DFT results

DFT (r2SCAN) gives a complex of Si on the Hf site and W on the Hf site in monoclinic hafnium(IV) oxide (P2<sub>1</sub>/c) (net spin 1 μB at charge +1 and 2 μB at charge 0, in a metastable form at charge +1) (remark: the carrier changes its orbital on the way; the host also self-traps holes; from an extrapolated curve; such barriers missed their lab check, and real ones can be far lower) a classical barrier to hole trapping by the defect in charge state 0, from configuration-coordinate curves of 0.96 eV.
DFT (r2SCAN) gives Mn on the Hf site in hafnon (hafnium(IV) silicate) (net spin 5 μB at charge +2 and 4 μB at charge +1) (remark: the spin is unsure; one vibration describes it poorly; one charge would lose its carrier to a band; from an extrapolated curve; such barriers missed their lab check, and real ones can be far lower) a classical barrier to hole trapping by the defect in charge state +1, from configuration-coordinate curves of 0.59 eV and a Marcus hole-capture barrier, q = +1 of 0.57 eV.